Computed values

D022 VAl3, sheared by +2.25% between the [100] and [001] axes by PBEsol -> average DOS within approximately ±0.2 eV of the Fermi level 0.251 states/eV per atom, average Fermi velocity 2.002 10⁵ m/s, strain energy E_s 2.440 meV atom⁻¹, shear stress 2.415 GPa
TiAuIn2 (P4/mmm, tetragonal) by PBEsol -> average DOS within approximately ±0.2 eV of the Fermi level 0.538 states/eV per atom, average Fermi velocity 4.382 10⁵ m/s
Al4Ge (I4/m, tetragonal) by TPSS -> average DOS within approximately ±0.2 eV of the Fermi level 0.398 states/eV per atom
CaAg2In (Fm-3m, cubic) by TM -> average DOS within approximately ±0.2 eV of the Fermi level 0.431 states/eV per atom
YAg2Zn2 (I4/mmm, tetragonal), -1.2% (110) biaxial strain by r2SCAN -> average DOS within approximately ±0.2 eV of the Fermi level 0.495 states/eV per atom, strain energy E_s 2.727 meV atom⁻¹, mean in-plane stress (negative in compression) -1.981 GPa
Mg2Ga (P4/nmm, tetragonal), lattice fixed to that of Mg2Si by PBEsol -> average DOS within approximately ±0.2 eV of the Fermi level 0.372 states/eV per atom, free-carrier plasma energy averaged over all directions 6.353 eV, in-plane Drude plasma frequency 6.915 eV, free-carrier plasma energy in the c direction 5.043 eV, directionally averaged resistivity–mean free path product 11.51 10⁻¹⁶ Ω m², ρλ figure of merit for basal-plane transport 10.13 10⁻¹⁶ Ω m²
MoPtZn (P4mm, tetragonal) by HISS+SOC -> average DOS within approximately ±0.2 eV of the Fermi level 0.322 states/eV per atom
Au4SnIn (Cmmm) by HSE06 -> average DOS within approximately ±0.2 eV of the Fermi level 0.274 states/eV per atom